DFT results

## monoclinic CdV₂O₆ (cadmium metavanadate) in #12
PBE0 results
theoretical energy band gap: 4.8 eV

## rhombohedral In₃GaPAs₃ in #160
DFT-PBE results
theoretical energy band gap: 0.0 eV

## tetragonal TiCoNiAg in #99
BLYP results
theoretical energy band gap: 0.0 eV

## orthorhombic Ti₄VCN₄ in #71, (001) plane strained biaxially by -1.6%
DFT-PBE results
theoretical energy band gap: 0.0 eV

## half-Heusler yttrium platinum bismuth, ε_[111] = -2%, uniaxial
DFT-PBEsol results
theoretical energy band gap: 0.0 eV

## monoclinic NaLaAl₂As₂ in #6
HSE06@PBE results
remark: doubtful: the step to a band edge, which was taken from another method's bands, may not hold here
theoretical energy band gap: 0.5 eV

## orthorhombic tridymite (silicon(IV) oxide) in #20, (100) plane strained biaxially by -2.4%
DFT-PBEsol results
theoretical energy band gap: 5.7 eV
expt.: unstrained SiO2 (phase not stated): band gap = 9.0 eV (300 K)

## rhombohedral LaLuAl₂O₆ in #155, ε_[0001] = +1%, uniaxial
HSE06@PBE results
theoretical energy band gap: 7.2 eV

## marcasite-type ruthenium diphosphide in #58
DFT-HSE06 results
theoretical energy band gap: 1.1 eV
expt.: optical gap = 0.8 eV (298 K)

## monoclinic Sn₂TiS₆ in #12
rev-vdW-DF2 results
remark: doubtful: the gap is so narrow that the bands may be crossed or inverted
theoretical energy band gap: 0.1 eV

## trigonal NaLi₂H₃ in #164, +2% strain along the [112̄0] axis, no transverse cell relaxation
PBE+D4 results
theoretical energy band gap: 3.8 eV

## cubic Cs₂TaNbO₆ in #225, at p = 2.5 GPa
HSE06@PBE results
theoretical energy band gap: 3.3 eV

## Li2HOI in Pnma, +5.4% shear strain between [100] and [010]
PBE0@PBE results
theoretical energy band gap: 6.0 eV

## BaTiO3 in Amm2, +2.4% biaxial strain in the (100) plane
GW (G0W0@PBEsol) results
theoretical energy band gap: 4.4 eV
expt.: BaTiO3 (P4mm): band gap = 3.2 eV (undoped)

## cubic SrTiO3 in Pm-3m, -3% biaxial strain in the (111) plane
GW (G0W0@PBEsol) results
theoretical energy band gap: 3.4 eV
expt.: unstrained SrTiO3 (perovskite, Pm-3m): band gap = 3.25 eV (indirect)

## trigonal ScGe₂SbSe₅ in #156
HSEsol results
theoretical energy band gap: 0.9 eV